DFT results

Compound	Space group	Case	Theory	Remark	Result
orthorhombic Y2W3O12	Pbcn	W on Y's site, in the growth that favours it most	r2SCAN with HSE06 band edges	further charges may be stable	defect formation energy at the valence band maximum (q = +3) -6.58 eV; defect formation energy at the valence band maximum (q = +2) -4.54 eV; defect formation energy at the valence band maximum (q = +1) -1.50 eV; defect formation energy at the valence band maximum (q = 0) 2.45 eV
chernovite (yttrium arsenate)	-	gadolinium substitutional on yttrium, at the chemical potential limit most favorable to the defect	r2SCAN with HSE06 band edges	further charges may be stable	defect formation energy at the valence band maximum (q = 0) 0.06 eV